Computed values

Mo$_{4}$Cr$_{7}$Li$_{5}$O$_{19}$ (space group P1) by r2SCAN+U => formation enthalpy -2.20 eV per atom
BaPb(CN2)2 (space group R-3m) by DFT (r2SCAN) => formation enthalpy -0.41 eV per atom
Sn$_{3}$Pt$_{3}$ZrTh$_{2}$ (space group Imm2) by DFT (r2SCAN) => formation enthalpy -1.14 eV per atom
Eu6Sn2NCl (space group Fm-3m) by DFT (r2SCAN) => formation enthalpy -1.14 eV per atom
Pd$_{5}$SrSb$_{3}$ (space group Cmcm), no spin by DFT (r2SCAN) => formation enthalpy -0.65 eV per atom
RbOH·2H$_{2}$O (space group Pmc2$_{1}$) by r2SCAN+rVV10 => formation enthalpy -1.24 eV per atom; vs experiment: RbOH(H2O)2 (phase not stated): formation enthalpy -250.8 kcal/mol (298 K)
BeCoFeP (space group P4/nmm) by DFT (PBE) => formation enthalpy -0.47 eV per atom
Lu$_{2}$O$_{2}$Se (space group P$\bar{3}$m1) by r2SCAN+rVV10 => formation enthalpy -3.40 eV per atom